First-principles data

hydroxylated (001) face of anatase-phase TiO2 bearing 4.7 terminal OH groups per square nanometer, surface Ti atom (bonded to 6 O; 1.4 Å below the adsorbate-free surface's top heavy atom; one of 2 alike) beside intact adsorbed HfF4, coverage 0.78 per nm²
functional: r2SCAN ΔSCF on r2SCAN+rVV10 geometries
remark: its lab check passed, but had no case like this; the real surface's full reconstruction is left out; less sure for a transition metal in a compound
core-level Ti 2p3/2 binding-energy shift (relative to the substrate's own line): -0.08 eV
initial-state part of the Ti 2p3/2 shift (relative to the substrate's own line): -0.36 eV
final-state (screening) part of the Ti 2p3/2 shift (relative to the substrate's own line): 0.28 eV

bare (001) surface of C54-TiSi2, surface Ti atom (bonded to 8 Si, and to O of the adsorbate; 0.1 Å above the adsorbate-free surface's top heavy atom; one of 2 alike) beside intact adsorbed Ti(OiPr)4, coverage 0.64 per nm²
functional: r2SCAN ΔSCF on r2SCAN+rVV10 geometries
remark: its lab check passed, but had no case like this; the thin slab distorts; the surface is metastable, as it has a lower form
core-level Ti 2p3/2 binding-energy shift (relative to the substrate's own line): 0.90 eV
initial-state part of the Ti 2p3/2 shift (relative to the substrate's own line): 1.18 eV
final-state (screening) part of the Ti 2p3/2 shift (relative to the substrate's own line): -0.28 eV

hydrogen-passivated Si0.5Ge0.5(100)-2×1 surface (one H on each dimer atom), Ti atom (in C9H21O3Ti; bonded to 3 O, and to Si of the surface) of the adsorbed product of the step Si-H* + Ti(OiPr)4 → Si-Ti(OiPr)3* + iPrOH, coverage 0.82 per nm²
functional: r2SCAN ΔSCF on r2SCAN+rVV10 geometries
remark: not checked against measurements; one random arrangement of the alloy; the product may have lower forms; less sure, as electrons probably drifted into a level that the hole pulls down; less sure for a transition metal in a compound
core-level Ti 2p3/2 binding-energy shift (relative to Ti bonded to 4 O in gaseous Ti(OiPr)4): -1.31 eV
final-state (screening) part of the Ti 2p3/2 shift (relative to Ti bonded to 4 O in gaseous Ti(OiPr)4): -2.04 eV

bare Ge(100), with buckled dimers (p(2×2)), Ti atom (bonded to 4 Cl, and to Ge of the surface) of intact adsorbed TiCl4, coverage 0.78 per nm²
functional: PBEsol ΔSCF on r2SCAN+rVV10 geometries
remark: not checked against measurements; less sure, as electrons probably drifted into a level that the hole pulls down; less sure for a transition metal in a compound
core-level Ti 2p3/2 binding-energy shift (relative to Ti bonded to 4 Cl in gaseous TiCl4): -3.87 eV